InGeSe3 in R-3
functional: HSE06
formation energy: -0.49 eV/atom

As₃Ba₂U in C2/m, no. 12
functional: r2SCAN
largest atomic moment: 1.76 μB
magnetisation: 0.00 T
lead of parallel spins over the best other order: -56 meV per magnetic atom

P4Se3 in Pnma
functional: r²SCAN+D3
lattice energy: 105.8 kJ/mol
lattice energy without the dispersion term: 32.9 kJ/mol

BeCuPt₂ in P4/mmm, no. 123
functional: r2SCAN
magnetic moment: 0.00 μB/atom